First-principles data

Li5 O5 Sb1 (space group C2/m), uniaxial [001] strain of +3%, laterally clamped
functional: GGA-PBEsol
E(ε) − E(0): 4.914 meV per atom
applied uniaxial stress (σ > 0 for tension): 5.746 GPa

Fe2PI (space group R-3m)
functional: GGA-PBE
D(E) averaged from about 0.2 eV below to about 0.2 eV above E_F: 1.477 states/eV per atom
average Fermi velocity: 1.275 10⁵ m/s
highest spin moment of any atom: 2.053 μB

CaP2Cr2O8 (space group R-3)
functional: PBE+U
lattice constant a: 4.972 Å
c: 21.07 Å

C1 Mo2 N2 Nb1 (space group Pm), -1.2% equibiaxial strain in (001)
functional: GGA-PBEsol
maximum distance from N to its first-shell neighbors: 2.149 Å
strain perpendicular to the (001) plane: 1.390 %

KYMo2O6 (space group P-6m2)
functional: GGA-PBE
D_calc: 5.123 g/cm3
average nearest-neighbor distance: 2.172 Å
lattice constant a: 5.500 Å
c: 5.146 Å
average of the 6 shortest interatomic distances from the Mo site: 2.030 Å

Mg4 Mn1 Pt1 (space group C222)
functional: GGA-PBE
net magnetic moment μ: 0.20 μB/atom

La2FeScO6 (space group R-3)
functional: CHGNet 0.3.0 (machine-learned potential)
remark: not the ground state; without LO-TO splitting
highest phonon wavenumber at q = 0 (without LO–TO splitting): 707 cm-1

Al1 Si3 Ti4 (space group Pm), -1.6% equibiaxial strain in (010)
functional: r²SCAN
volume per atom: 15.0 Å³ per atom

Al2PAs (space group R3m), -1.2% biaxial strain in the (0001) plane
functional: PET-MAD-S 1.6 (machine-learned potential)
E(ε) − E(0): 3.435 meV per atom
mean biaxial stress (tension positive): -2.119 GPa

Br4 C1 Mg4 (space group I4/mmm), under 3 GPa
functional: GLLB-SC
remark: doubtful
hole eff. mass (directional harmonic avg.): 0.701 m₀

bcc elemental silver
functional: LDA
remark: doubtful: it includes the strain energy of another functional's geometry
energy relative to fcc: 51.37 meV per atom

Co (space group Fm-3m)
functional: PET-OMat-S (machine-learned potential)
polycrystalline longitudinal sound velocity: 5.757 km s⁻¹
polycrystalline transverse sound velocity: 3.288 km s⁻¹
Θ_D (elastic): 491.0 K
lab value: Debye temperature 410 K (cubic); Co (hcp, P63/mmc): longitudinal speed of sound 5798 m/s (polycrystal), transverse speed of sound 3037 m/s (polycrystal)

C1 N3 V2 W2 (space group Pmm2), -1% equibiaxial strain in (001)
functional: GGA-PBEsol
D(E) averaged from about 0.2 eV below to about 0.2 eV above E_F: 0.287 states/eV per atom
E(ε) − E(0): 5.391 meV per atom
mean biaxial stress (tension positive): -8.808 GPa

Re1 W1 (space group Pm-3m), under 16 GPa
functional: GGA-PBE
remark: without LO-TO splitting
highest phonon wavenumber at q = 0 (without LO–TO splitting): 108 cm-1

ordered SrZr0.5Hf0.5O3 (space group Amm2)
functional: r²SCAN
calculated min. direct gap: 4.476 eV

In2GaAlO6 (space group P-6m2)
functional: LDA
electron effective mass m*: 0.24 m₀